We ran GGA-PBEsol on Ca3AsBr3 (Pm-3m) and found that its static k value is 11.0. We ran revTPSS on PbRuP2 (R3m) (at 8 GPa) and found that its N(E) within ~0.2 eV of E_F is 0.549 states/eV per atom and its average Fermi velocity is 4.736 10⁵ m/s. When hcp niobium (P6_3/mmc) is calculated with ADP (force field) (remark: doubtful: it relaxed to a cell whose proportions differ from the given one's by over 8%), the elastic constant C11 is -3077 GPa, the elastic constant C12 is 3582 GPa, the elastic constant C13 is 199.5 GPa, the elastic constant C33 is 356.1 GPa and the elastic constant C44 is 21.21 GPa. When V2Ti2CN (Pm) is calculated with GGA-PBE, the average volume per atom is 11.7 Å³/atom. We ran GGA-PBE on thortveitite-type indium germanate (+3.6% isotropic strain within the (010) plane) and found that its distance from Ge to its farthest first-shell neighbor is 1.793 angstrom and its lattice strain perpendicular to the (010) planes is -4.129 %. When ZrTiO4 (zirconium titanate) (Pnc2) is calculated with PBE+U+D3(BJ)-ATM, the average volume per atom is 11.5 Å³/atom. We ran GGA-PBEsol on ZnGaScO4 (R3m) (cell parameters taken from InGaZnO4) (remark: doubtful) and found that its hole effective mass (harmonic mean over directions) is 1.254 mₑ. When AgSbTe2 (silver antimony telluride) (P4/mmm) is calculated with r²SCAN+rVV10, the calculated E_gap is 0.00 eV. When AgSbTe2 (Fm-3m) is measured, the band gap is 0.01 eV (very narrow gap, indirect).